| crystal | space group | case | method | remark | result | expt. |
|---|---|---|---|---|---|---|
| SrSnBi2 | I4/mmm | - | BLYP | doubtful: it relaxed to a cell whose proportions differ from the given one's by over 8% | mean atomic volume 37.6 Å^3/atom | - |
| ordered Mg0.5Zn0.5 | P-6m2 | biaxially strained by +0.75% in the (0001) plane | r²SCAN | - | computed bandgap energy 0.00 eV | unstrained Mg0.5Zn0.5 (phase not stated): band gap = 0 eV (metallic, no gap) |